Computed values

Crystal  Space group  Theory  Remark  Result  measured
SrAgRu2O8  C2/m  r2SCAN  has imaginary modes; may be too low, without LO-TO splitting  highest lattice vibrational frequency 860 cm-1  -
monoclinic TiO  -  r2SCAN+U  may be too low, without LO-TO splitting  highest lattice vibrational frequency 595 cm-1  -
SrZn<sub>2</sub>O<sub>3</sub>  #71  r2SCAN  -  highest lattice vibrational frequency 647 cm-1; highest LO phonon frequency at Γ 647 cm-1; mean phonon frequency 267 cm-1; Debye temperature from the first moment of the phonon density of states 511 K; largest gap in the vibrational density of states (VDOS) 52 cm-1; energy of zero-point lattice vibrations 49.6 meV atom⁻¹  -
Y<sub>2</sub>ZnS<sub>4</sub>  #227  r2SCAN  -  highest lattice vibrational frequency 352 cm-1; highest LO phonon frequency at Γ 345 cm-1; mean phonon frequency 194 cm-1; Debye temperature from the first moment of the phonon density of states 372 K; largest gap in the vibrational density of states (VDOS) 0 cm-1; energy of zero-point lattice vibrations 36.0 meV atom⁻¹  -
FeP<sub>4</sub>  #20  r2SCAN  -  highest lattice vibrational frequency 527 cm-1; highest LO phonon frequency at Γ 527 cm-1; mean phonon frequency 336 cm-1; Debye temperature from the first moment of the phonon density of states 644 K; largest gap in the vibrational density of states (VDOS) 17 cm-1; energy of zero-point lattice vibrations 62.5 meV atom⁻¹  -
AsTe  P-1  r2SCAN+rVV10  may be too low, without LO-TO splitting  highest lattice vibrational frequency 242 cm-1  -
TbAl<sub>3</sub>(BO<sub>3</sub>)<sub>4</sub>  #155  r2SCAN  -  highest lattice vibrational frequency 1469 cm-1; highest LO phonon frequency at Γ 1469 cm-1; mean phonon frequency 585 cm-1; Debye temperature from the first moment of the phonon density of states 1122 K; largest gap in the vibrational density of states (VDOS) 196 cm-1; energy of zero-point lattice vibrations 108.7 meV atom⁻¹  -
forsterite (Mg2SiO4)  Pnma  r2SCAN  -  highest lattice vibrational frequency 1076 cm-1; highest LO phonon frequency at Γ 1076 cm-1; mean phonon frequency 469 cm-1; Debye temperature from the first moment of the phonon density of states 899 K; largest gap in the vibrational density of states (VDOS) 178 cm-1; energy of zero-point lattice vibrations 87.2 meV atom⁻¹  Debye temperature 768 K (forsterite, calorimetric, low-temperature heat capacity)
Fr4RbHg3F12  Im-3m  r2SCAN  may be too low, without LO-TO splitting  highest lattice vibrational frequency 488 cm-1  -
CaTe<sub>2</sub>O<sub>5</sub>  #60  r2SCAN  -  highest lattice vibrational frequency 814 cm-1; mean phonon frequency 322 cm-1; Debye temperature from the first moment of the phonon density of states 617 K; largest gap in the vibrational density of states (VDOS) 73 cm-1; energy of zero-point lattice vibrations 59.9 meV atom⁻¹; specific isochoric heat capacity c<sub>v</sub> at T = 298 K 0.421 J g⁻¹ K⁻¹  -
RbSbBrF<sub>3</sub>  #2  r2SCAN  -  highest lattice vibrational frequency 561 cm-1; highest LO phonon frequency at Γ 561 cm-1; mean phonon frequency 184 cm-1; Debye temperature from the first moment of the phonon density of states 352 K; largest gap in the vibrational density of states (VDOS) 166 cm-1; energy of zero-point lattice vibrations 34.1 meV atom⁻¹  -
Mg<sub>2</sub>ZnSb<sub>2</sub>  #156  r2SCAN  may be too low, without LO-TO splitting  highest lattice vibrational frequency 277 cm-1  -
cubic BaF<sub>2</sub>  #225  r2SCAN  -  highest lattice vibrational frequency 341 cm-1; highest LO phonon frequency at Γ 341 cm-1; mean phonon frequency 181 cm-1; Debye temperature from the first moment of the phonon density of states 347 K; largest gap in the vibrational density of states (VDOS) 41 cm-1; energy of zero-point lattice vibrations 33.7 meV atom⁻¹  zone-centre LO phonon 326 cm⁻¹ (infrared absorption), Debye temperature 282 K (cubic)
half-Heusler HfCoBi  F-43m  r2SCAN  -  highest lattice vibrational frequency 264 cm-1; highest LO phonon frequency at Γ 264 cm-1; mean phonon frequency 152 cm-1; Debye temperature from the first moment of the phonon density of states 291 K; largest gap in the vibrational density of states (VDOS) 30 cm-1; energy of zero-point lattice vibrations 28.2 meV atom⁻¹  -
LiHSeO3  P212121  r2SCAN  -  highest lattice vibrational frequency 2968 cm-1; highest LO phonon frequency at Γ 2968 cm-1; mean phonon frequency 589 cm-1; Debye temperature from the first moment of the phonon density of states 1130 K; largest gap in the vibrational density of states (VDOS) 1503 cm-1; energy of zero-point lattice vibrations 109.5 meV atom⁻¹  -
CuInGeSe<sub>4</sub>  #82  r2SCAN+rVV10  -  highest lattice vibrational frequency 282 cm-1; highest LO phonon frequency at Γ 282 cm-1; mean phonon frequency 149 cm-1; Debye temperature from the first moment of the phonon density of states 286 K; largest gap in the vibrational density of states (VDOS) 17 cm-1; energy of zero-point lattice vibrations 27.7 meV atom⁻¹  -
elpasolite Cs<sub>2</sub>NaScF<sub>6</sub>  -  r2SCAN  -  highest lattice vibrational frequency 514 cm-1; highest LO phonon frequency at Γ 514 cm-1; mean phonon frequency 208 cm-1; Debye temperature from the first moment of the phonon density of states 398 K; largest gap in the vibrational density of states (VDOS) 73 cm-1; energy of zero-point lattice vibrations 38.6 meV atom⁻¹  -
double perovskite Ba2MgUO6  -  r2SCAN  has imaginary modes  highest lattice vibrational frequency 751 cm-1  -
Ba2CuSbO6  I4/mmm  r2SCAN  has imaginary modes; may be too low, without LO-TO splitting  highest lattice vibrational frequency 708 cm-1  -
AlCrSnO<sub>6</sub>  #102  r2SCAN+U  may be too low, without LO-TO splitting  highest lattice vibrational frequency 792 cm-1  -
ZnGa<sub>2</sub>Te<sub>4</sub>  #121  r2SCAN+rVV10  -  highest lattice vibrational frequency 243 cm-1; highest LO phonon frequency at Γ 243 cm-1; mean phonon frequency 128 cm-1; Debye temperature from the first moment of the phonon density of states 246 K; largest gap in the vibrational density of states (VDOS) 15 cm-1; energy of zero-point lattice vibrations 23.8 meV atom⁻¹  -
Li<sub>3</sub>SrMnN<sub>3</sub>  #148  r2SCAN  -  highest lattice vibrational frequency 813 cm-1; highest LO phonon frequency at Γ 813 cm-1; mean phonon frequency 383 cm-1; Debye temperature from the first moment of the phonon density of states 736 K; largest gap in the vibrational density of states (VDOS) 131 cm-1; energy of zero-point lattice vibrations 71.3 meV atom⁻¹  -
CsUF<sub>6</sub>  #148  r2SCAN+U  -  highest lattice vibrational frequency 598 cm-1; mean phonon frequency 213 cm-1; Debye temperature from the first moment of the phonon density of states 408 K; largest gap in the vibrational density of states (VDOS) 232 cm-1; energy of zero-point lattice vibrations 39.6 meV atom⁻¹; specific isochoric heat capacity c<sub>v</sub> at T = 298 K 0.363 J g⁻¹ K⁻¹  -
LaAgSe<sub>2</sub>  #14  r2SCAN+rVV10  -  highest lattice vibrational frequency 207 cm-1; highest LO phonon frequency at Γ 207 cm-1; mean phonon frequency 115 cm-1; Debye temperature from the first moment of the phonon density of states 220 K; largest gap in the vibrational density of states (VDOS) 0 cm-1; energy of zero-point lattice vibrations 21.3 meV atom⁻¹  -
tetragonal Rb<sub>2</sub>KScF<sub>6</sub>  -  r2SCAN  -  highest lattice vibrational frequency 544 cm-1; highest LO phonon frequency at Γ 544 cm-1  -
RhSbSe  #198  r2SCAN  -  highest lattice vibrational frequency 255 cm-1; highest LO phonon frequency at Γ 255 cm-1; mean phonon frequency 174 cm-1; Debye temperature from the first moment of the phonon density of states 334 K; largest gap in the vibrational density of states (VDOS) 0 cm-1; energy of zero-point lattice vibrations 32.4 meV atom⁻¹  -
FeB-type HfSi  -  r2SCAN  -  highest lattice vibrational frequency 420 cm-1; mean phonon frequency 237 cm-1; Debye temperature from the first moment of the phonon density of states 454 K; largest gap in the vibrational density of states (VDOS) 139 cm-1; energy of zero-point lattice vibrations 44.0 meV atom⁻¹; specific isochoric heat capacity c<sub>v</sub> at T = 298 K 0.213 J g⁻¹ K⁻¹  -
L12 MgAg<sub>3</sub>  -  r2SCAN  -  highest lattice vibrational frequency 221 cm-1; mean phonon frequency 126 cm-1; Debye temperature from the first moment of the phonon density of states 242 K; largest gap in the vibrational density of states (VDOS) 48 cm-1; energy of zero-point lattice vibrations 23.5 meV atom⁻¹; specific isochoric heat capacity c<sub>v</sub> at T = 298 K 0.276 J g⁻¹ K⁻¹  -
Ba<sub>2</sub>H<sub>3</sub>Br  #164  r2SCAN  -  highest lattice vibrational frequency 996 cm-1; highest LO phonon frequency at Γ 996 cm-1; mean phonon frequency 412 cm-1; Debye temperature from the first moment of the phonon density of states 791 K; largest gap in the vibrational density of states (VDOS) 330 cm-1; energy of zero-point lattice vibrations 76.7 meV atom⁻¹  -
Mn(NO<sub>3</sub>)<sub>2</sub>  #205  r2SCAN+U  -  highest lattice vibrational frequency 1481 cm-1; mean phonon frequency 550 cm-1; Debye temperature from the first moment of the phonon density of states 1056 K; largest gap in the vibrational density of states (VDOS) 453 cm-1; energy of zero-point lattice vibrations 102.4 meV atom⁻¹; specific isochoric heat capacity c<sub>v</sub> at T = 298 K 0.781 J g⁻¹ K⁻¹  -
Be<sub>2</sub>TeSe  #115  r2SCAN  -  highest lattice vibrational frequency 591 cm-1; mean phonon frequency 297 cm-1; Debye temperature from the first moment of the phonon density of states 570 K; largest gap in the vibrational density of states (VDOS) 185 cm-1; energy of zero-point lattice vibrations 55.3 meV atom⁻¹; specific isochoric heat capacity c<sub>v</sub> at T = 298 K 0.363 J g⁻¹ K⁻¹  -
LiNdSn  #186  r2SCAN  -  highest lattice vibrational frequency 403 cm-1; mean phonon frequency 171 cm-1; Debye temperature from the first moment of the phonon density of states 329 K; largest gap in the vibrational density of states (VDOS) 156 cm-1; energy of zero-point lattice vibrations 31.8 meV atom⁻¹; specific isochoric heat capacity c<sub>v</sub> at T = 298 K 0.256 J g⁻¹ K⁻¹  -